DFT results

orthorhombic Ni₃InAs (space group Pmmn)
functional: DFT (r2SCAN)
electronic DOS at the Fermi energy: 0.50 per eV per atom